Crystal; System; Theory; Result
MoF6⁻ (aq); oct., spin mult. 2; B3LYP-D4/C-PCM with 12 explicit outer waters; "d_avg(Mo–F) 1.895 Å; number of H-bonds donated by the solute to the outer waters 0.00; number of solute–outer water hydrogen bonds with the solute as acceptor 3"
[MoF(OH)2(H2O)3] species in an aqueous medium; octahedral, S = 3/2; B3LYP-D4/C-PCM with 12 explicit outer waters; "d_avg(Mo–F) 2.043 Å; mean Mo–O(hydroxo) distance 2.078 Å; average Mo–OH₂ bond length 2.206 Å; number of H-bonds donated by the solute to the outer waters 8; number of solute–outer water hydrogen bonds with the solute as acceptor 7"
[MoF(H2O)5]²⁺ dissolved in water; octahedral, S = 3/2; B3LYP-D4/C-PCM with 12 explicit outer waters; "d_avg(Mo–F) 2.016 Å; average Mo–OH₂ bond length 2.158 Å; number of H-bonds donated by the solute to the outer waters 10; number of solute–outer water hydrogen bonds with the solute as acceptor 4"